Calculated properties

monoclinic V₂Se₃S (space group Pm); r²SCAN+rVV10; calculated layer band gap 0.00 eV
trigonal Ba₂TeI₂ (space group P3̄m1); HSE06; calculated layer band gap 3.48 eV
rhombohedral SrPb₂P₂ (space group R3̄m); HSE06; calculated layer band gap 1.64 eV
rhombohedral Sn₂TeI₂ (space group R3̄m); HSE06; calculated layer band gap 1.51 eV
Nb2AsS10 (space group P21212); HSE06; calculated layer band gap 2.12 eV
monoclinic GaTaBr₆ (space group C2/m); HSE06; calculated layer band gap 1.32 eV
triclinic LaVSe₄ (space group P1̄); HSE06; calculated layer band gap 1.92 eV
Yb(OH)2Cl (space group P21/m); HSE06; calculated layer band gap 4.04 eV
hexagonal vanadium(IV) sulfide (VS₂) (space group P6₃mc); HSE06; calculated layer band gap 0.58 eV
monoclinic AgP₃Se₆ (space group C2); HSE06; calculated layer band gap 2.05 eV
monoclinic TlBiSnS₃ (space group P2₁/m); r²SCAN+rVV10; calculated layer band gap 1.46 eV; calculated layer band gap with spin-orbit coupling 1.06 eV
tetragonal ytterbium oxide bromide (YbOBr) (space group P4/nmm); r²SCAN+rVV10; calculated layer band gap 0.30 eV; calculated layer band gap with spin-orbit coupling 0.20 eV